DFT results

Cu2O (311) (C2/m) / r²SCAN+U+rVV10 / surface formation energy 0.83 J m⁻²
Ba3Au(PF6)8 (Fmm2) / r2SCAN / mass per unit volume 3.36 g/cm^3 / formation energy with respect to competing phases 32 meV per atom / crystal binding energy relative to isolated atoms 4.25 eV atom⁻¹
L21 Au2HfIn, interstitial H / r2SCAN / H binding energy (one added atom) -1.18 eV / volume occupied by a single inserted H atom 4.9 Å^3 / change in total magnetic moment of the cell on adding one H atom 0.00 μ_B
Cs2Zr10Se15 (P321) / r2SCAN / formation energy -1.53 eV atom⁻¹